Simulation summary

Calculations on tetragonal ordered InAs0.5P0.5 (P4/mmm) with RPA@r²SCAN yield an energy difference ΔE with respect to the P4/nmm ordered configuration of 7.576 meV atom⁻¹.

Calculations on AlGaSnBi2 (P42/mmc) with r²SCAN (remark: doubtful: it includes the strain energy of another functional's geometry) yield an energy difference ΔE with respect to the P4/nmm ordered configuration of 0.909 meV atom⁻¹.